Q: What does HSE06 ΔSCF on r²SCAN+rVV10 geometries give for a surface Ge atom (bonded to 3 Ge, and to C of the adsorbate; 0.4 Å below the adsorbate-free surface's top heavy atom) beside reacted GaEt3 (split into C4H10Ga (on Ge) and C2H5 (on Ge)) on clean Ge(100)-p(2×2) surface with asymmetric dimers (surface coverage 0.78 nm⁻²) (remark: its lab check passed, but had no case like this; a 3p hole stands in for the 3d one; other products may be lower)?
A: The core-level Ge 3d5/2 binding energy (from the vacuum level of the adsorbate-free surface, calibrated to one measured line) is 33.83 eV and the core-level Ge 3d5/2 binding-energy shift (relative to the substrate's own line) is 0.01 eV.